Relaxed structures from a DFT study of interstitial Zn near the interface of amorphous HfO2 on amorphous InGaZn4O7

They can include metastable forms and reference structures, such as a clean host or a free molecule. Learned potentials proposed many of the starting structures, and made any amorphous part.

A periodic cell (Ga11Hf40In11O157Zn44), relaxed in r2SCAN:
263
Lattice="11 0 0 0 11 0 0 0 26.5684" pbc="T T T"
O 4.591 8.594 0.162
O 7.488 8.788 0.181
O 10.696 7.18 0.619
O 2.895 6.595 0.665
In 1.584 2.562 0.805
Zn 7.273 6.935 0.845
O 9.749 9.639 1.123
Zn 0.266 10.803 1.163
Zn 6.001 1.769 1.311
O 6.111 5.473 1.302
O 1.314 4.527 1.4
O 2.008 9.996 1.546
O 5.453 10.88 1.495
Zn 3.148 8.472 1.551
In 7.807 10.415 1.589
Zn 4.33 5.941 1.878
Zn 3.574 0.043 2.08
O 10.955 1.63 2.054
Zn 9.957 8.001 2.279
O 2.749 1.838 2.394
O 7.845 1.317 2.458
O 5.511 3.133 2.575
O 8.921 4.069 2.721
Zn 6.963 4.332 2.667
Ga 9.342 2.292 2.803
O 8.117 7.172 2.75
O 4.444 7.667 2.921
Zn 1.449 5.116 3.178
Zn 6.261 7.999 3.381
O 3.447 5.339 3.56
O 0.072 6.468 3.635
O 7.142 9.725 3.636
Zn 1.107 1.783 3.661
In 3.818 3.162 3.695
O 10.289 9.121 4.012
O 4.016 10.64 4.006
In 9.034 5.701 4.124
Zn 5.854 0.117 4.229
O 1.772 3.472 4.406
O 2.267 8.293 4.502
O 10.021 1.848 4.556
O 7.096 4.892 4.625
Ga 3.663 6.929 4.607
Ga 0.483 7.885 4.75
Zn 10.269 10.942 4.734
Zn 8.399 8.92 4.906
O 5.094 2.041 5.017
O 1.331 0.26 5.082
Ga 2.8 9.979 5.118
Zn 6.422 3.333 5.44
O 5.28 7.436 5.468
O 8.352 7.181 5.704
Zn 1.124 4.662 5.862
O 10.111 4.95 5.858
Zn 9.64 3.056 6.099
O 2.531 6.072 6.185
Zn 6.599 6.098 6.172
O 9.004 10.373 6.163
O 6.113 10.804 6.297
Ga 1.256 1.355 6.612
O 0.204 7.875 6.569
Zn 4.75 1.236 6.711
O 7.832 2.411 6.737
Zn 5.425 8.964 6.709
O 3.36 9.417 6.847
Ga 7.746 0.5 6.938
O 0.568 3.012 6.918
O 5.405 4.51 6.883
In 9.548 6.543 7.344
O 2.922 1.073 7.361
Zn 10.415 9.537 7.44
Zn 3.745 5.233 7.512
Zn 2.074 7.66 7.527
O 0.116 0.366 7.679
O 7.687 5.5 7.974
O 6.378 8.298 8.307
In 6.634 3.614 8.404
Ga 2.718 10.445 8.436
O 5.277 1.976 8.464
O 7.723 0.246 8.745
Zn 0.699 3.866 8.721
O 10.75 5.547 8.744
O 9.465 8.376 8.742
O 1.421 9.14 8.749
O 3.506 6.89 8.818
O 2.666 4.129 8.881
Zn 3.378 2.332 9.188
Ga 0.278 0.932 9.435
Zn 4.682 8.329 9.44
Zn 5.775 0.528 9.634
In 6.783 6.43 9.609
O 4.226 10.22 9.572
O 2.087 0.769 9.802
O 10.724 2.603 9.822
In 7.756 9.323 9.783
O 5.375 4.882 10.018
In 10.996 8.953 10.347
Zn 8.297 1.33 10.442
O 7.397 3.101 10.397
O 10.134 10.891 10.383
In 3.321 5.506 10.458
Ga 10.332 5.905 10.475
O 6.108 7.993 10.833
O 8.477 6.11 10.872
O 4.114 2.078 11.025
O 0.603 7.102 11.039
O 6.936 10.963 11.098
Zn 5.6 3.346 11.366
O 8.985 8.859 11.492
In 3.346 10.971 11.519
Zn 8.447 4.254 11.631
O 10.448 4.542 11.732
Zn 10.783 2.613 11.785
O 1.593 9.778 11.889
O 3.741 6.923 12.032
O 2.32 4.578 12.076
Zn 2.09 7.944 12.185
O 9.094 1.589 12.311
Zn 9.429 10.619 12.267
Zn 2.76 2.639 12.394
Zn 8.329 7.385 12.546
Ga 5.197 7.949 12.564
O 4.739 9.736 12.561
O 1.03 1.788 12.965
Zn 6.398 10.778 12.958
Zn 0.563 5.432 13.103
O 5.139 4.002 13.161
O 3.723 0.923 13.444
O 6.575 7.028 13.399
O 8.169 4.089 13.541
Zn 3.47 5.062 13.652
Zn 1.045 10.847 13.703
O 6.541 1.61 13.794
O 1.399 7.099 13.768
Ga 8.275 2.261 13.891
O 9.568 6.64 13.866
O 10.212 9.949 13.899
Zn 6.475 5.09 13.953
O 7.181 9.588 14.299
O 2.935 3.171 14.393
Zn 10.749 8.098 14.368
O 10.915 4.234 14.629
Zn 4.075 10.247 14.596
Hf 4.8 2.222 14.694
O 4.532 8.198 14.7
O 2.18 9.693 14.853
Hf 1.119 2.658 15.001
O 9.328 1.511 15.203
Hf 9.252 5.229 15.323
O 3.084 5.732 15.442
Hf 2.588 7.699 15.418
Hf 8.761 10.29 15.424
Hf 6.511 7.844 15.548
O 0.995 0.818 15.611
O 7.234 5.881 15.595
O 4.752 0.668 16.018
O 5.061 3.752 16.043
O 8.472 8.321 16.129
O 8.153 3.727 16.198
O 0.656 7.888 16.167
O 7.535 0.434 16.572
O 10.28 9.947 16.673
O 1.804 3.28 16.813
Hf 1.325 10.244 16.896
O 5.351 6.573 17.007
O 5.876 9.092 17.047
O 9.765 5.991 17.084
Hf 8.71 2.061 17.237
Hf 3.333 4.631 17.153
O 2.917 8.78 17.156
Hf 6.562 4.705 17.36
Hf 10.138 7.968 17.524
Hf 5.817 0.064 17.692
O 1.907 0.672 18.13
O 10.209 3.486 18.061
Hf 4.449 7.917 18.203
O 10.114 0.995 18.318
O 7.213 2.863 18.325
O 2.933 6.243 18.333
Hf 0.855 2.281 18.545
O 4.846 4.28 18.499
O 7.643 5.818 18.71
O 0.436 9.279 18.692
O 8.757 8.671 18.925
O 7.43 0.282 19.044
O 4.658 9.898 18.985
O 5.055 1.507 19.22
O 2.256 3.825 19.199
Hf 9.528 5.111 19.17
O 0.15 6.682 19.208
Hf 9.285 10.61 19.631
O 5.553 7.391 19.85
Hf 4.124 3.26 20.102
Hf 1.758 5.675 20.103
Hf 7.15 2.009 20.323
Hf 7.604 7.678 20.264
O 8.597 3.651 20.39
O 0.541 2.018 20.537
Hf 1.054 8.868 20.504
Hf 4.317 0.011 20.585
O 2.656 7.556 20.65
O 2.354 10.361 20.733
O 10.873 4.666 20.79
O 8.919 1.155 20.866
O 8.945 6.42 20.877
O 5.852 3.462 21.089
O 10.79 10.381 21.105
O 3.276 1.722 21.165
O 3.434 4.924 21.265
O 8.282 9.517 21.299
O 6.114 0.548 21.46
Hf 9.928 2.777 21.616
Hf 4.605 7.405 21.715
Hf 1.52 0.834 21.931
O 4.715 9.449 21.856
O 6.678 7.928 22.125
O 10.857 7.952 22.092
O 1.321 5.912 22.371
Hf 10.121 5.902 22.461
O 7.801 2.562 22.666
O 5.584 5.906 22.731
Hf 6.628 10.004 22.667
O 1.569 3.097 22.904
Hf 6.473 4.096 22.946
Hf 9.912 9.873 22.985
O 10.768 1.159 23.059
O 1.297 9.726 23.103
Hf 2.772 4.56 23.201
O 8.131 5.527 23.24
O 10.171 3.979 23.287
O 3.467 7.431 23.391
O 4.533 3.471 23.607
Hf 1.403 7.663 23.565
O 8.26 10.931 23.565
O 2.535 0.821 23.734
O 8.664 8.347 23.91
Hf 7.01 7.053 24.075
O 5.693 0.629 24.257
O 5.926 8.893 24.39
O 10.837 6.77 24.544
Hf 7.742 1.582 24.637
Hf 0.309 2.587 24.584
Hf 4.041 1.849 24.819
O 7.114 3.639 24.941
O 2.346 5.756 24.851
O 10.636 9.68 24.951
Zn 8.974 4.581 25.091
Hf 1.785 10.453 25.056
O 9.46 2.144 25.269
O 5.535 6.16 25.309
O 2.109 8.47 25.35
O 2.304 2.966 25.429
Hf 3.861 7.244 25.469
O 10.867 4.248 25.787
O 8.283 6.449 25.75
O 3.663 0.022 25.856
Hf 9.49 8.254 25.855
Hf 5.597 10.214 25.974
O 0.825 0.936 26.087
Zn 5.795 4.385 26.221
O 7.243 0.514 26.335
O 4.984 2.628 26.4
Hf 0.953 5.81 26.411

A periodic cell (Ga22Hf80In22O314Zn89, charge +2), relaxed in HSE06:
527
Lattice="11 11 0 -11 11 0 0 0 26.5684" pbc="T T T"
O -6.634 8.612 0.12
O 4.298 8.67 0.193
O 2.933 6.534 0.627
O 0.094 7.209 0.553
O -0.14 18.098 0.596
O 2.916 17.479 0.651
In 1.449 2.495 0.832
O 6.72 8.928 0.839
In 1.428 13.551 0.829
Zn 2.279 8.385 0.853
O -4.243 8.94 0.894
O -1.319 9.489 0.855
Zn 0.049 10.867 0.974
Zn -3.762 18.032 0.992
O -1.356 20.462 0.956
Zn -3.664 7.08 1.098
Zn 0.099 21.765 1.074
O -4.849 5.537 1.325
O -4.897 16.478 1.288
O 1.31 4.469 1.412
Zn -8.166 8.369 1.424
Zn -5.092 12.763 1.4
Zn 5.902 12.774 1.405
O -9.162 9.97 1.452
O 1.737 10.034 1.482
O -5.844 10.952 1.51
O 5.102 10.98 1.477
O 1.241 15.499 1.461
In -3.052 10.483 1.569
In 7.88 10.403 1.655
Zn 4.343 6.021 1.919
O -0.167 1.559 2.039
Zn 5.101 9.096 2.048
O -0.164 12.612 1.995
Zn 4.395 17.024 1.954
Zn -7.691 11.055 2.138
Zn 3.236 11.076 2.131
Zn -0.825 7.933 2.176
Zn -0.996 18.886 2.237
O -3.186 12.394 2.313
O -8.383 12.861 2.448
O 2.594 12.884 2.449
Zn -5.478 9.13 2.485
O 7.765 12.289 2.459
O -5.558 14.165 2.62
O 5.394 14.208 2.568
O -2.134 4.049 2.695
Zn -4.104 4.362 2.708
Zn -4.101 15.373 2.701
Ga -1.741 2.285 2.811
O -2.544 7.209 2.762
Ga -1.717 13.336 2.788
O -2.139 15.094 2.763
O -2.801 18.112 2.803
O -6.787 7.802 2.864
O 4.757 7.569 3.091
Zn 1.476 5.151 3.16
Zn 1.455 16.175 3.205
O 3.439 5.389 3.573
O -3.956 9.916 3.566
O 3.44 16.414 3.605
O 0.047 17.513 3.648
Zn 0.988 1.867 3.694
O 0.128 6.463 3.652
O 7.057 9.682 3.702
Zn 0.976 12.846 3.705
In -7.252 14.184 3.708
In 3.737 14.194 3.723
Zn 6.537 7.647 3.884
O -0.694 9.13 3.913
O 3.972 10.518 3.936
O -7.014 10.586 4.003
O -0.732 20.182 3.976
In -1.945 5.669 4.108
In -1.964 16.671 4.18
O 1.746 3.52 4.416
Zn -2.773 8.643 4.409
Zn 5.776 11.064 4.361
Zn -5.21 11.222 4.378
O 1.723 14.53 4.421
O -1.01 1.885 4.54
O 2.279 8.273 4.515
O -1.009 12.848 4.505
O -3.896 4.856 4.63
O -3.974 15.966 4.645
Ga 3.641 18.041 4.586
O 2.199 19.342 4.595
Ga 3.656 6.915 4.701
Ga 0.469 7.911 4.742
Zn -0.823 10.904 4.714
Zn 10.295 10.981 4.788
Ga 0.421 18.931 4.773
Zn 8.447 9.015 4.947
O 5.023 13.03 5.008
Ga 2.762 9.971 5.137
O -9.679 11.325 5.116
O 1.307 11.261 5.077
O -5.977 13.083 5.053
Ga -8.236 10.022 5.177
Zn 6.361 14.333 5.475
Zn -4.628 14.381 5.484
O 5.254 7.397 5.633
O -2.694 7.172 5.653
O -5.935 7.377 5.696
O -2.711 18.227 5.688
Zn 1.086 4.699 5.868
O -0.919 4.966 5.851
Zn 1.068 15.66 5.925
O -0.954 15.948 5.896
Zn -1.401 3.078 6.12
Zn -4.458 6.127 6.084
O -2.08 10.402 6.096
Zn -1.393 14.026 6.117
O 2.515 6.071 6.199
O 9 10.445 6.19
Zn -4.427 17.069 6.32
O 2.383 17.075 6.277
O -4.968 10.849 6.37
O 6.067 10.811 6.367
O 0.169 7.914 6.554
Ga 1.226 12.31 6.632
O 0.093 18.916 6.572
Ga 1.245 1.4 6.658
Zn -5.615 8.977 6.743
Zn 4.718 12.287 6.749
O -3.214 13.423 6.726
O 7.797 13.421 6.743
Zn -6.288 12.314 6.784
O 0.529 3.044 6.924
Zn 5.351 8.957 6.876
O 3.33 9.447 6.857
O -7.685 9.499 6.891
Ga -3.29 11.501 6.929
O 0.507 13.962 6.917
O -5.621 15.48 6.947
O 5.368 15.494 6.882
Ga 7.707 11.527 6.972
In -1.514 6.567 7.306
Zn -0.772 9.552 7.326
O -8.109 12.133 7.421
O 2.896 12.072 7.37
In -1.499 17.582 7.364
Zn 3.719 16.29 7.485
Zn -0.613 20.571 7.501
Zn 3.72 5.253 7.554
Zn 2.049 7.674 7.559
Zn 2.009 18.649 7.56
O 0.119 0.39 7.705
O 0.13 11.287 7.696
O -3.354 5.53 7.975
O -3.351 16.537 8.015
O -4.642 8.346 8.354
O 6.311 8.297 8.436
In 6.591 14.662 8.418
Ga -8.32 10.466 8.472
Ga 2.712 10.451 8.474
O -5.743 13.022 8.529
O 5.272 13.001 8.489
In -4.387 14.641 8.466
Zn 0.657 3.912 8.728
O -0.3 5.594 8.727
O -1.59 8.393 8.706
O -3.293 11.266 8.739
Zn 0.672 14.875 8.72
O -0.293 16.558 8.739
O 3.51 6.873 8.782
O 1.494 9.103 8.842
O 7.709 11.248 8.764
O -1.579 19.389 8.765
O 1.377 20.152 8.762
O 2.624 4.152 8.942
O 2.637 15.145 8.887
O 3.48 17.915 8.86
Zn -7.658 13.356 9.235
Zn 3.361 13.357 9.199
Ga 0.277 11.921 9.429
Ga 0.272 0.953 9.459
Zn -6.342 8.351 9.466
In -4.231 6.455 9.608
O -6.808 10.242 9.604
O 4.22 10.234 9.619
Zn -5.243 11.516 9.611
Zn 5.767 11.524 9.636
Zn 4.586 8.3 9.71
In -4.24 17.483 9.665
O -0.285 2.62 9.827
In -3.282 9.347 9.781
In 7.742 9.342 9.836
O -8.931 11.776 9.842
O 2.081 11.796 9.799
O -0.29 13.587 9.807
O 5.363 15.908 10.011
O -5.628 15.933 10.076
In -0.077 8.949 10.239
O -0.87 10.881 10.361
O 10.137 10.903 10.388
Zn -2.73 12.35 10.435
Zn 8.283 12.375 10.435
O -3.623 14.128 10.421
O 7.392 14.143 10.394
In 3.313 16.514 10.446
In -0.025 19.966 10.37
In 3.319 5.558 10.461
Ga -0.704 5.94 10.461
Ga -0.679 16.931 10.471
O -4.92 7.979 10.848
O -2.547 6.122 10.875
O -2.526 17.123 10.878
O 6.25 8.058 10.95
O 4.105 13.105 11.031
O 0.594 18.12 11.036
O 0.519 7.166 11.054
O -4.084 10.978 11.083
O 6.96 11.007 11.11
O -6.93 13.118 11.071
Zn -5.427 14.366 11.393
Zn 5.593 14.37 11.357
O -2.056 8.871 11.459
In -7.658 10.991 11.546
In 3.345 11.027 11.537
O -1.979 19.876 11.508
Zn -2.541 4.278 11.636
O 3.755 7.342 11.585
Zn -2.543 15.281 11.638
O -0.522 4.585 11.715
O -0.548 15.563 11.717
Zn -0.226 2.648 11.785
Zn -0.218 13.631 11.764
O -9.395 9.795 11.916
O 1.591 9.916 11.951
Zn 2.036 8.055 12.114
O 2.321 15.612 12.068
O 3.738 17.899 12.081
O 2.425 4.721 12.164
Zn -1.543 10.619 12.224
Zn 2.087 18.948 12.184
Zn 9.431 10.653 12.253
O -1.906 12.599 12.283
O 9.099 12.632 12.307
Zn -8.249 13.709 12.409
Zn 2.771 13.695 12.41
Zn -2.672 7.398 12.544
Zn -2.712 18.409 12.538
Ga -5.808 7.948 12.561
Ga 5.181 8.033 12.61
O -6.277 9.727 12.565
O 4.753 9.836 12.622
Zn -4.623 10.78 12.936
O 1.04 1.85 12.967
Zn 6.422 10.833 12.96
O 1.031 12.88 12.986
Zn 0.576 5.498 13.092
Zn 0.574 16.445 13.087
O -5.846 15.002 13.212
O 5.166 15.031 13.161
O -4.432 7.044 13.418
O 6.529 7.018 13.419
O -7.254 11.918 13.465
O 3.708 12.013 13.452
O -2.794 4.129 13.558
O -2.808 15.098 13.554
Zn 3.507 16.145 13.607
O 1.462 7.169 13.722
Zn -9.944 10.864 13.703
Zn 1.05 10.905 13.704
Zn 3.496 4.973 13.821
O -4.454 12.609 13.787
O 6.567 12.649 13.801
Ga -2.727 13.268 13.847
O 1.386 18.126 13.778
O -1.408 6.676 13.873
O -0.792 9.985 13.871
Ga 8.294 13.304 13.883
O -1.468 17.671 13.893
O -0.787 20.989 13.889
Zn -4.491 5.104 13.973
Zn -4.488 16.089 13.971
Zn -0.224 8.146 14.314
O -3.833 9.599 14.291
O 7.192 9.583 14.272
Zn -0.262 19.124 14.339
O 2.937 3.139 14.427
O 2.97 14.254 14.422
O -0.059 4.292 14.636
O 4.504 8.157 14.62
Zn -6.915 10.245 14.612
Zn 4.067 10.316 14.588
O -6.476 8.213 14.731
Hf -6.185 13.202 14.704
Hf 4.82 13.274 14.672
O -0.065 15.286 14.652
O -8.813 9.721 14.887
O 2.202 9.758 14.91
Hf 1.096 2.675 15.001
Hf 1.155 13.72 14.988
O -1.714 12.522 15.179
O 9.341 12.56 15.196
Hf -1.709 5.283 15.354
Hf 2.582 7.731 15.406
Hf -2.253 10.335 15.375
Hf 8.751 10.326 15.384
Hf -1.722 16.268 15.357
O 3.118 16.778 15.431
Hf 2.573 18.723 15.426
O 3.047 5.756 15.516
Hf 6.519 7.843 15.514
Hf -4.49 7.859 15.531
O -3.723 5.915 15.614
O -10.024 11.838 15.596
O 0.975 11.887 15.605
O -3.736 16.894 15.616
O -6.224 11.672 16.035
O 4.772 11.712 15.998
O 5.122 14.794 16.035
O 0.645 7.929 16.126
O -2.522 8.356 16.113
O -5.947 14.763 16.056
O -2.534 19.352 16.123
O -2.795 3.781 16.233
O -2.819 14.768 16.23
O 0.641 18.946 16.165
O 7.54 11.48 16.53
O -0.732 10.001 16.606
O -3.454 11.444 16.577
O -0.753 20.995 16.635
O 1.791 3.298 16.815
O 1.834 14.334 16.822
Hf -9.691 10.269 16.877
Hf 1.317 10.294 16.866
O -5.62 6.563 17.02
O 5.381 6.582 17
O -5.122 9.091 17.031
O 5.843 9.118 16.957
O -1.175 6.035 17.145
Hf 3.394 15.646 17.103
O -1.189 17.032 17.143
Hf 3.346 4.611 17.189
O -8.1 8.77 17.192
O 2.906 8.755 17.18
Hf -2.273 13.074 17.211
Hf 8.729 13.084 17.227
Hf -4.405 4.728 17.372
Hf -4.425 15.699 17.366
Hf -0.898 8.048 17.451
Hf -0.903 19.038 17.479
Hf 5.844 11.079 17.643
Hf -5.153 11.053 17.687
O -0.766 14.508 18.046
O -0.767 3.51 18.08
O -9.072 11.695 18.089
O 1.936 11.713 18.083
Hf -6.533 7.919 18.193
Hf 4.481 7.928 18.174
O -0.861 1.032 18.299
O -0.87 12.029 18.3
O -3.779 13.826 18.314
O 7.237 13.871 18.325
O 2.967 17.223 18.312
O 2.988 6.226 18.373
Hf 0.886 2.292 18.526
Hf 0.896 13.316 18.509
O -6.125 15.25 18.518
O 4.875 15.261 18.492
O 0.346 9.381 18.626
O -3.346 16.786 18.732
O 0.322 20.397 18.655
O -3.323 5.821 18.753
O -2.234 8.652 18.926
O 4.741 9.882 18.947
O -2.26 19.665 18.928
O -6.292 9.87 18.976
O -3.538 11.246 19.042
O 7.483 11.288 18.993
O 2.313 3.797 19.198
Hf -1.458 5.1 19.198
O -5.927 12.472 19.228
O 5.086 12.491 19.201
O 2.297 14.796 19.235
Hf -1.481 16.082 19.18
O 0.296 17.872 19.348
O 0.31 6.855 19.364
Hf -1.658 10.601 19.564
Hf 9.344 10.607 19.571
O -5.377 7.416 19.841
O 5.62 7.43 19.842
Hf 1.843 5.67 20.104
Hf -6.832 14.202 20.099
Hf 4.168 14.233 20.08
Hf 1.84 16.681 20.071
Hf -3.349 7.674 20.288
Hf 7.645 7.694 20.299
Hf -3.822 12.958 20.312
Hf 7.182 12.982 20.297
O -2.374 3.631 20.392
Hf 1.05 8.748 20.367
O -2.376 14.605 20.359
Hf 1.04 19.754 20.385
O 0.604 1.985 20.528
Hf 4.34 10.967 20.533
O 0.597 12.993 20.511
O -8.631 10.294 20.606
O 2.385 10.289 20.554
Hf -6.672 10.949 20.569
O 2.74 18.568 20.618
O -0.071 4.668 20.747
O 2.728 7.55 20.677
O -0.089 15.671 20.725
O 8.952 12.118 20.843
O -2.023 6.394 20.932
O -2.044 12.098 20.855
O -2.043 17.389 20.914
O -0.142 10.317 21.043
O 3.305 12.656 21.15
O -5.121 14.399 21.104
O 5.879 14.402 21.108
O -0.155 21.325 21.064
O 3.535 4.945 21.22
O -7.694 12.647 21.194
O 3.567 16.014 21.181
O -2.664 9.495 21.297
O 8.321 9.517 21.298
O -4.87 11.502 21.444
O 6.143 11.508 21.421
Hf -1.019 2.722 21.575
Hf -1.024 13.718 21.563
Hf -6.326 7.365 21.671
Hf 4.67 7.389 21.677
Hf 1.558 11.704 21.8
O -6.304 9.421 21.901
O 4.708 9.444 21.869
Hf -9.45 11.705 21.854
O -0.058 7.966 22.084
O -0.089 18.972 22.087
O -4.301 7.958 22.162
O 6.694 7.974 22.165
O 1.378 16.945 22.303
O 1.392 5.924 22.351
Hf -0.788 16.874 22.425
Hf -0.792 5.874 22.455
O -5.287 5.874 22.675
O 5.7 5.882 22.675
Hf -4.424 10.014 22.712
Hf 6.578 10.037 22.697
O -3.169 13.524 22.663
O 7.835 13.515 22.692
Hf -1.144 9.851 22.836
O 1.688 3.213 22.949
O -0.167 12.153 22.936
Hf -1.129 20.863 22.872
O -0.201 1.131 22.956
O -9.45 9.715 23.043
O 1.607 9.722 22.995
O 1.736 14.297 22.971
Hf -4.487 15.052 22.956
Hf 6.53 15.058 22.961
Hf 2.915 4.624 23.149
Hf 2.958 15.716 23.135
O -0.728 3.926 23.202
O -0.719 14.933 23.185
O -2.741 5.485 23.422
O 3.556 7.377 23.38
O -2.751 16.473 23.407
O 3.533 18.266 23.361
Hf 1.519 7.708 23.464
Hf 1.502 18.696 23.475
O -2.739 10.87 23.562
O 8.251 10.87 23.586
O -6.405 14.458 23.626
O 4.608 14.485 23.624
O 2.352 12.017 23.734
O -2.175 8.259 23.805
O -8.68 11.97 23.805
O -2.214 19.283 23.814
Hf -3.907 7.062 24.103
Hf -3.899 18.054 24.071
O -5.3 11.58 24.24
O 5.717 11.565 24.234
Hf 0.497 2.449 24.491
O -0.027 6.713 24.515
O 5.938 8.834 24.509
O -4.951 8.878 24.5
Hf 0.517 13.507 24.458
O -0.068 17.727 24.504
Hf -3.266 12.497 24.639
O -0.235 9.669 24.731
Hf 7.735 12.505 24.662
Hf -6.971 12.855 24.845
Hf 4.019 12.915 24.841
O -0.271 20.678 24.796
Zn -1.895 4.142 24.888
O 2.509 5.713 24.854
Hf 1.793 10.489 24.937
O -3.862 14.563 24.948
Zn -1.894 15.139 24.877
O 2.423 16.684 24.86
Hf -9.201 10.418 25.036
O 7.158 14.578 24.965
O -1.487 2.092 25.127
O -1.489 13.116 25.086
O -5.42 6.126 25.275
O 5.596 6.122 25.283
O 2.123 8.457 25.31
O 2.111 19.398 25.293
Hf 3.967 7.209 25.424
Hf -7.12 7.154 25.47
O 2.358 2.922 25.564
Hf -1.161 8.1 25.642
O 2.381 13.909 25.589
O -0.048 4.114 25.718
O 3.625 11.033 25.715
O -0.033 15.116 25.731
Hf -1.187 19.086 25.663
O -7.363 11.012 25.763
O -2.784 6.955 25.915
O -2.822 17.938 25.884
Hf 5.536 10.229 25.984
O 0.778 11.922 25.999
O 0.782 0.884 26.072
Hf -5.461 10.172 26.053
Zn -5.141 15.353 26.242
Hf 1.09 5.622 26.337
O -3.743 11.392 26.319
Zn 5.888 15.397 26.263
O 7.23 11.412 26.368
O -5.945 13.573 26.38
O 5.097 13.588 26.359
Hf 1.041 16.672 26.399
